Q: What does r2SCAN give for SiTiZr (Pma2, orthorhombic) (2/2 superlattice)?
A: The bulk modulus is 125 GPa.

Task: estimate the SevenNet-0 (machine-learned potential) result for Er2SbSe (R-3m, rhombohedral).
Answer: formation energy -1.46 eV/atom

Task: estimate the r2SCAN result for Sr2La2LiCuS2Te4 (C2/m) (2 + 2 superlattice).
Answer: mean separation ⟨d⟩ between lithium and its 4 closest neighbors 2.648 Å and mean separation ⟨d⟩ between copper and its 4 closest neighbors 2.596 Å

Q: What does PBEsol give for CuLaSSrTe2 (Cmcm, orthorhombic)?
A: The electron band mass is 0.60 m₀.